DFT results

compound, symmetry, theory, volume [Å³ per atom]
Na2ZnSn5, Cc, DFT (r2SCAN), 28.3